| crystal | space group | case | theory | remark | result |
|---|---|---|---|---|---|
| Sc$_2$KRbP$_2$O | I4mm, No. 107 | - | RPA@r²SCAN | - | E$_f$ -1.66 eV atom⁻¹ |
| Nb2V2CN3 | Cmmm | - | r²SCAN | - | E$_f$ -1.03 eV atom⁻¹ |
| In$_2$Cu$_2$Ni$_2$TiHf | I$\bar{4}$, No. 82 | - | PBEsol | - | average volume per atom 15.4 A^3/atom |
| NiCs$_2$Ge$_2$O$_6$ | C222$_1$, No. 20 | - | r²SCAN | - | net magnetic moment μ 0.18 μ_B/atom |
| Pd$_6$MnTa | P4/mmm, No. 123 | - | PBEsol | - | net magnetic moment μ 0.56 μ_B/atom |
| In$_4$Al$_2$Ca$_3$ | C2/m, No. 12 | - | r²SCAN | doubtful: this method may have relaxed the cell to another structure than the given one | lowest ω$_{opt}$(Γ) (< 0 if imaginary) 34.85 cm⁻¹ |
| CuPt$_4$Ni$_3$ | P4/mmm, No. 123 | +1% [001] uniaxial strain | PET-OMat-S (machine-learned potential) | - | E$_{strain}$ 0.568 meV/atom; σ (uniaxial, tension positive) 1.327 GPa |
| polar orthorhombic ZrO$_2$ | - | sheared by +4.5% between the [010] and [100] axes | BLYP | doubtful | conduction-band effective mass 1.86 m_0 |
| UGeO$_4$ | I4$_1$/amd, No. 141 | - | HSE06 | doubtful | calculated E$_{gap}$ 2.66 eV |
| MnCu5Sb | P4/mmm | - | PBEsol+DMFT | - | maximum dynamically screened moment of a d shell in the paramagnetic state 3.505 μ_B; highest instantaneous on-site magnetic moment of the d electrons 3.634 μ_B |
| TiCo4Al3 | I4/mmm | - | PBEsol+SOC | - | density of states within about 0.2 eV of the Fermi energy 0.645 states/eV per atom; largest single-site spin moment (m$_{max}$) 0.276 μ_B; maximum absolute site-resolved orbital moment m$_{orb}$ 0.006 μ_B |
| LiRbTeBr$_4$Cl$_2$ | C2, No. 5 | - | vdW-DF-cx | - | conduction-band effective mass 1.28 m_0 |